DFT results

We ran r2SCAN, from the optical spectrum on Ca2Ir2O7 (Fd-3m) and found that its Drude plasma frequency is 2.28 eV.